Al₂NP (space group #115)
functional: PET-OMAD-S (machine-learned potential)
energy of mixing from AlN and AlP in the F-43m structure: 259.0 meV/atom